We ran r2SCAN+rVV10 on hexagonal Sc3Zr4S7 (P-6) and found that its V_avg (vs. Li, lower cutoff 0.05 V) is 0.26 V, its specific capacity for lithium down to 0.05 V is 518 mAh/g and its volume change on Li uptake down to 0.05 V is 94 %.
We ran r2SCAN+rVV10 on hexagonal Nb3S4 (P6_3mc) and found that its V_avg (vs. Li, lower cutoff 0.05 V) is 1.12 V, its specific capacity for lithium down to 0.05 V is 527 mAh/g and its volume change on Li uptake down to 0.05 V is 90 %.
When monoclinic Cu4Ti3O8 (P2/m) is calculated with r2SCAN meta-GGA, the V_avg (vs. Li, lower cutoff 0.05 V) is 0.97 V, the specific capacity for lithium down to 0.05 V is 816 mAh/g and the volume change on Li uptake down to 0.05 V is 59 %.
We ran r2SCAN meta-GGA on thiospinel FeSc2S4 and found that its V_avg (vs. Li, lower cutoff 0.05 V) is 0.79 V, its specific capacity for lithium down to 0.05 V is 783 mAh/g and its volume change on Li uptake down to 0.05 V is 68 %.